DFT results

| Formula | Space group | System | Theory | Remark | Result |
|---|---|---|---|---|---|
| 2H-MoS₂ | P6₃/mmc, hexagonal | substitutional C on the S site | HSE06 | - | transition level below conduction band (0/-1) 0.69 eV |
| an O vacancy holding one H in amorphous In-Hf oxide (In:Hf = 5:1) | - | mean over sites | HSE06 | a learned potential made the glass; not checked against measurements; the RPA puts such levels lower in energy; leaves out sites that trap nothing, so probably too deep for the whole film; some of its traps are shallow in r2SCAN, and may ionise in a larger cell | transition level below conduction band (+1/-1) -0.64 eV; transition level below conduction band (+1/-1, after any downhill hop at each charge) -0.74 eV |
| interstitial O in amorphous In-Ga-Zn oxide (In:Ga:Zn = 1:4:1) | - | at a site where it rests at charge 0 as a peroxide ion, with O bonded to Ga at 1.94 Å, In at 2.22 Å, and O bonded to Ga at 1.93 Å, Ga at 2.27 Å | DD-PBE0 | a learned potential made the glass; not checked against measurements, and a related check on crystals missed; a single hole may be bound too weakly; one site in one model; a lower form of another sort isn't counted | transition level below conduction band (0/-1) 1.93 eV; transition level below conduction band (-1/-2) 2.45 eV; transition level above valence band (0/-1) 2.30 eV; transition level above valence band (-1/-2) 1.78 eV |
| V_O defect in amorphous InGaZnO₄ with a low density of 5.24 g/cm³ | - | sample #3, 168 atoms | DD-PBE0 | a learned potential made the glass; not checked against measurements; corrected for the glass's own relaxation | transition level below conduction band (+2/0, between each charge's most stable site) 0.42 eV |
| Cl-doped amorphous In-Ga-O (one Cl_O, In:Ga = 3:1) | - | at the oxygen site bound to gallium at 1.89 and 1.98 Å and to indium at 2.15 and 2.45 Å prior to defect formation | HISS | a learned potential made the glass; not checked against measurements; one site in one model; one of its charges may have a lower form; the ion has left its site, so it's more like an interstitial near a neutral vacancy; includes a lasting rearrangement of the glass | transition level below conduction band (+1/-1) -1.46 eV |
| H_i in a-In-Si-O (In:Si = 14:1) | - | site average | HSE06 | a learned potential made the glass; not checked against measurements; the RPA puts such levels lower in energy; some of its traps are shallow in r2SCAN, and may ionise in a larger cell | transition level below conduction band (+1/-1) -1.22 eV; transition level below conduction band (+1/-1, after any downhill hop at each charge) -1.22 eV |
| H_i in a-In-Si-O (In:Si = 5:1) | - | sample #5, 155 atoms | HSE06 (relaxed in HSE06) | a learned potential made the glass; not checked against measurements; the RPA puts such levels lower in energy | transition level below conduction band (+1/-1, between each charge's most stable site, counting only the hydride at -1) -1.16 eV; transition level below conduction band (+1/-1, between each charge's most stable site) -0.53 eV |
| V_O in a-In-Ga-O (In:Ga = 1:1) | - | sample #2, 180 atoms | HISS | a learned potential made the glass; not checked against measurements | transition level below conduction band (+2/0, between each charge's most stable site) 0.06 eV |
| H_i in a-In-Sn-O (In:Sn = 9:1) | - | sample #6, 153 atoms | HISS | a learned potential made the glass; not checked against measurements | transition level below conduction band (+1/-1, between each charge's most stable site, counting only the hydride at -1) -1.22 eV; transition level below conduction band (+1/-1, between each charge's most stable site) -0.78 eV |
| an O vacancy holding one H in amorphous In-Sn-Zn oxide (In:Sn:Zn = 4:1:1) | - | mean over sites | DD-PBE0 | a learned potential made the glass; not checked against measurements; some of its traps are shallow in r2SCAN, and may ionise in a larger cell; leaves out sites that trap nothing; at some sites another trap is over 1 eV lower | transition level below conduction band (+1/-1) -0.81 eV; transition level below conduction band (+1/-1, after any downhill hop at each charge) -1.07 eV |
| O_i in a-Ga-Zn-O (Ga:Zn = 2:1) | - | at a site where it rests at charge 0 as a peroxide ion, with O bonded to Ga at 1.89 Å, Ga at 2.00 Å, Zn at 2.45 Å, and O bonded to Zn at 1.97 Å, Ga at 2.07 Å | DD-PBE0 | a learned potential made the glass; not checked against measurements, and a related check on crystals missed; a single hole may be bound too weakly; one site in one model | transition level below conduction band (0/-1) 1.59 eV |